Calculated properties

PET-OMat-S (machine-learned potential) predicts that W2Al2BiSb in Amm2 has an enthalpy of mixing ΔH_mix from the I4mm end members WAlBi and WAlSb of 13.52 meV/atom.